{"compound": "NbMo3C2N2", "space_group": "Pm", "method": "r²SCAN", "shortest Nb–X distance (X in the first shell) [Å]": 2.206, "longest Nb bond length in the first coordination shell [Å]": 2.241}
{"compound": "Li2NbO6Ta", "space_group": "C2", "method": "LDA", "shortest Nb–X distance (X in the first shell) [Å]": 1.938, "longest Nb bond length in the first coordination shell [Å]": 2.011}